{"formula": "cubic perovskite CsHgF3", "sg": "Pm-3m", "case": "-3.6% biaxial strain in the (111) plane", "xc": "DFT-PBEsol", "energy relative to the unstrained cell [meV/atom]": 9.989, "mean in-plane stress, positive in tension [GPa]": -2.133}
{"formula": "trigonal Ba3HfZr2O9", "sg": "P-3m1", "case": "+2.25% shear deformation between [0001] and [11-20]", "xc": "hybrid DFT (HSE06)", "calculated smallest direct gap [eV]": 4.988, "energy relative to the unstrained cell [meV/atom]": 2.582, "shear stress [GPa]": 2.507}